DD-r2SCAN predicts that nitrogen replacing oxygen paired with an oxygen-site vacancy (N(O)–V(O)) in β-Ga2O3 (O sites: CN = 4 to Ga, d_avg = 2.01 Å, and CN = 4 to Ga, d_avg = 2.01 Å, M = 1 μB (q = +2), 0 μB (q = +1), metastable at q = +2) has a mass-weighted lattice relaxation ΔQ between the +2 and +1 charge states of 3.31 amu^½ Å and a largest single-atom relaxation between charge states +2 and +1 of 0.31 angstrom.
r2SCAN gives one helium atom introduced into the amorphous TaN structure (in one cell, at the most stable site, with nearby atoms N 2.38, N 2.52, N 2.53, N 2.58, Ta 2.64, N 2.67, N 2.70, Ta 2.77, Ta 2.87, Ta 3.02, Ta 3.12, Ta 3.12, Ta 3.18, Ta 3.35, Ta 3.36 Å away) (remark: a learned potential made the glass) a He net atomic charge (Bader partitioning) of -0.07 e, an approximate V̄_He per atom of 2.0 Å³ and a largest displacement of any host atom (here N) of 0.05 angstrom.
rev-vdW-DF2 on r2SCAN+rVV10 geometries predicts that a single C atom on free-standing single-layer 1H-WS2 with a monovacancy in the upper S plane (remark: r2SCAN+rVV10 missed the one such barrier measured; bonds of the sheet break open; partly strain, at r2SCAN+rVV10's lattice constant) has an ETS for crossing the sheet vs an adatom on the pristine sheet of -0.26 eV.
r2SCAN predicts that wurtzite Al0.67Sc0.33N with 16.7% Y on the cation sublattice ((0001) layer, +3% biaxial strain, one quasi-random Al24Sc16Y8N48 structure, lowest polarization-inversion path found with no constraint on the path, 48 formula units) (remark: not checked against measurements) has a ferroelectric switching energy barrier of 23.3 meV per formula unit.
LAK on r2SCAN geometries predicts that a Ga atom (bonded to 4 O; 3.10 Å from the defect) at interstitial H (charge -1; as a hydroxyl; nearest metals Zn at 2.2 Å, Zn at 2.5 Å, Ga at 2.7 Å, Ga at 2.8 Å and Ga at 3.0 Å) in amorphous Ga-Zn oxide (Ga:Zn = 1:1) (remark: such values missed their lab check; a learned potential made the glass; metals trap two of the electrons) has a gallium-71 quadrupolar coupling C_Q of 33.5 MHz.
HSE06 on r2SCAN geometries gives an O atom (neighbours In at 2.20 Å (which has 4 O), In at 2.23 Å (6 O), In at 2.32 Å (5 O), In at 2.42 Å (5 O); 2.43 Å from the defect) at an O vacancy holding one H (charge +1; as H on metal; the missing O was bonded to 3 In; nearest metals In at 2.1 Å, In at 2.2 Å, In at 2.3 Å, In at 3.1 Å and In at 3.2 Å) in amorphous In2O3 (remark: such values missed their lab check; a learned potential made the glass; the sign means little, as η is near 1) a ¹⁷O quadrupolar coupling constant C_Q of 2.27 MHz and an electric-field-gradient (EFG) asymmetry η of 0.95.
optB86b-vdW on r2SCAN geometries gives vacancy-mediated rhenium diffusion in NbC (space group Fm-3m, cubic) (Nb-site substitutional–vacancy pair, vacancy also on the Nb site) (remark: not checked against measurements; activation energies built on it missed their lab check) a 3D migration barrier of 4.59 eV and an energy of the highest solute–vacancy exchange transition state above the lowest-energy solute–vacancy pair of 3.83 eV.
r2SCAN ΔSCF on r2SCAN+rVV10 geometries predicts that a surface Ta atom (bonded to H and 10 Ta; level with the adsorbate-free surface's top heavy atom; one of 5 alike) beside reacted Si2H6 (split into H2Si2 (on Ta) and 4 × H (on Ta)) on Ta(110) (clean surface) (surface concentration Γ = 0.81 nm⁻²) (remark: its lab check passed, but had no case like this; other products may be lower) has a Ta 4f7/2 binding energy (referenced to the Fermi level, calibrated to one measured line) of 21.90 eV, a Ta 4f7/2 CLS relative to the substrate component of 0.34 eV, an initial-state component of the Ta 4f7/2 binding energy shift with respect to the substrate line of 0.43 eV and a relaxation contribution to the Ta 4f7/2 chemical shift with respect to the substrate peak of -0.09 eV.
r2SCAN predicts that an O atom (bonded to 3 In; 3.38 Å from the defect) at an O vacancy (charge 0; the missing O was bonded to 3 In; nearest metals In at 1.5 Å, In at 2.3 Å, In at 2.8 Å, In at 3.8 Å and In at 3.9 Å) in a-In–Ga–Zn–O with cation ratio In:Ga:Zn = 4:1:1 (remark: not checked against measurements; a learned potential made the glass; includes a lasting rearrangement of the glass; with the core hole its sign may differ) has an O 1s XPS binding energy shift (initial-state approximation) referenced to the mean of all O sites in the defect-free film of -0.66 eV and an O 1s BE shift (initial state only, same atom, defective minus pristine) of -0.10 eV.
ωB97M-V//r2SCAN+rVV10 with a CCSD(T) cluster correction predicts that the etch step (*O)2Si(OH)2 + HF(g) → (*O)SiF(OH)2 + *OH (HF breaking the Si-O back bond, with a neighbouring group of the surface as the proton's relay) on a-SiO2 with 4.1 OH/nm² (site with one Si atom initially bonded to four O atoms (1.60, 1.63, 1.64, 1.64 Å), 1.45 nm² surface cell) (remark: not checked against measurements; one patch of a glass that a learned potential made; one site of one small amorphous model; the surface is metastable, as it has a lower form) has an initial-state adsorption energy E_ads (negative values indicate binding) of -0.67 eV.
r2SCAN predicts that rhodium replacing indium (Rh(In)) in zincblende InP (space group F-43m, cubic) (spin magnetic moments of 1 and 2 μB in charge states +1 and 0, respectively) (remark: the spin is unsure; such energies were too low in their lab check) has an Eem for electron capture at q = +1 (vertical, if radiative) of 0.47 eV, a vertical electron photoionization energy of the defect in charge state 0 of 0.75 eV, an Eem^vert (h⁺ capture, initial q = 0) of 0.28 eV and an E_abs for hole photoemission to the valence band from q = +1 (vertical) of 0.56 eV.
rev-vdW-DF2 gives H adatom on Si-terminated IrSi(011) (axes b < a < c) at an Cl precoverage of 5.1 nm⁻² (surface cell area 1.57 nm²) a net charge of the adsorbed species by Bader analysis of -0.03 e, an adsorption-induced work function change of -0.01 eV and a largest harmonic frequency of the adsorbed species of 2145 cm^-1.
harmonic transition-state theory on optB88-vdW//rev-vdW-DF2 gives the reaction N2H4* → NH2NH* + H* on Ir(111) precovered with 7.8 Cl per nm² (1.03 nm² cell) (remark: the same calculation in rev-vdW-DF2 missed its lab check on clean surfaces' barriers; the barrier may be too high, as the path starts above the reactants' lowest state; the layer rearranges into a higher form than its reference, and a lower one may exist; the search may have missed a lower arrangement of the layer; any barrier to entering the layer is left out) a log10 of the reactive sticking probability at 300 °C, assuming no blocking by the layer of -0.1.
ωB97M-V/SMD//B3LYP-D4 with no outer waters predicts that aqueous [WO(C2H4NO2)(OH)2(H2O)] (distorted octahedral, doublet, ligand bound by 1 amine N and 1 carboxyl O; ligand, in any protonation state: glycinate) has a HOMO energy of -7.923 eV, a LUMO level (possibly a diffuse orbital) of 0.530 eV, a gas-to-solution transfer energy (continuum solvent model) of -216.6 kJ/mol and a total dipole moment of 16.69 D.
RPBE predicts that diffusion of the pair of substitutional Cu and a vacancy on Si sites in bulk fluorite CoSi2 (remark: not checked against measurements) has a migration energy barrier of 1.53 eV.
r2SCAN+rVV10 predicts that the Si_2O≡Si• center near the interface in model 2 of HfO2/SiO2 on Si(001) (0.5 Å into the Si from interface 1, the upper (001) face of Si against SiO2, total charge 0, reaction: Si• + NH3 → Si-NH2 + H) (remark: one path at one site in one model; the bonds that change differ from those named; the released atom ends up bonded, not free; not checked against measurements) has a transition-state energy relative to the isolated neutral dangling bond and gas-phase NH3 of -0.42 eV and a final-state energy on the reaction path, measured from the unreacted neutral dangling bond and isolated NH3 of -1.84 eV.